DFT results

formula, symmetry, system, functional, remark, result
Zr6Al2GaC3, C2/m, -, PBEsol, -, N(E) within ~0.4 eV of EF 0.415 states/eV per atom; polycrystalline shear modulus in the Voigt-Reuss-Hill approximation 75.85 GPa; isotropic Young's modulus in the Voigt–Reuss–Hill (VRH) scheme 190.3 GPa; highest phonon frequency at q = 0 for the cell used in the calculation 594.1 cm-1; mixing enthalpy with respect to R3̄m Zr₂GaC and R3̄m Zr₂AlC 3.661 meV/atom; Poisson's ratio νH in the Hill approximation 0.254
Ta₉Sn₂Pb, #12, -, PBEsol, -, N(E) within ~0.4 eV of EF 0.690 states/eV per atom
Ti₅MoC₃N₃, #156, -, PBEsol, -, N(E) within ~0.4 eV of EF 0.352 states/eV per atom; polycrystalline shear modulus in the Voigt-Reuss-Hill approximation 199.8 GPa; isotropic Young's modulus in the Voigt–Reuss–Hill (VRH) scheme 489.1 GPa; C11 556.5 GPa; C12 152.0 GPa; C13 175.8 GPa
Pd₁₀ZnIn, #12, -, r²SCAN, -, N(E) within ~0.4 eV of EF 0.989 states/eV per atom
Sc₆Bi₂SbS₃, #12, uniaxially strained by -0.8% along [010], HISS, -, N(E) within ~0.4 eV of EF 0.355 states/eV per atom; total energy per atom referenced to zero strain 0.487 meV/atom; uniaxial stress (tension positive) -0.932 GPa
ordered Mg₀.₇₅Cd₀.₂₅B₂, #191, -, r²SCAN+D4, -, N(E) within ~0.4 eV of EF 0.200 states/eV per atom
MoWRh6, P-6m2, -, PBEsol, -, N(E) within ~0.4 eV of EF 0.746 states/eV per atom; polycrystalline shear modulus in the Voigt-Reuss-Hill approximation 155.5 GPa; isotropic Young's modulus in the Voigt–Reuss–Hill (VRH) scheme 400.3 GPa; highest phonon frequency at q = 0 for the cell used in the calculation 250.1 cm-1; mixing enthalpy with respect to P63/mmc WRh₃ and P63/mmc MoRh₃ -0.480 meV/atom; Poisson's ratio νH in the Hill approximation 0.287
Y₃Sb₂Se, #12, -, HSE06, -, N(E) within ~0.4 eV of EF 0.271 states/eV per atom
MoW3Ir2Ni2, Fmm2, -, r²SCAN, -, N(E) within ~0.4 eV of EF 0.658 states/eV per atom; highest phonon frequency at q = 0 for the cell used in the calculation 241.0 cm-1; mixing enthalpy with respect to Pmmm Mo₂IrNi and Pmmm W₂IrNi -1.772 meV/atom
TaRu₂Pt, #12, -, r²SCAN+SOC, -, N(E) within ~0.4 eV of EF 0.695 states/eV per atom
Ir₃NiSi₂, #115, -, HSEsol, -, N(E) within ~0.4 eV of EF 0.387 states/eV per atom
YScAg₃, #63, -, r²SCAN+D3(BJ)-ATM+SOC, -, N(E) within ~0.4 eV of EF 0.616 states/eV per atom; mixing enthalpy with respect to I4/mmm Sc₂Ag₃ and I4/mmm Y₂Ag₃ 14.48 meV/atom
AuSn, #10, -, OFR2, -, N(E) within ~0.4 eV of EF 0.404 states/eV per atom
CoGe₂ (cobalt digermanide), #225, -, r²SCAN, doubtful, N(E) within ~0.4 eV of EF 0.477 states/eV per atom
ordered TiS₀.₂₅Se₁.₇₅, #156, -, SOGGA11, -, N(E) within ~0.4 eV of EF 0.375 states/eV per atom
Pt5Se6Te4, P3m1, at 1.5 GPa, r²SCAN, -, N(E) within ~0.4 eV of EF 0.301 states/eV per atom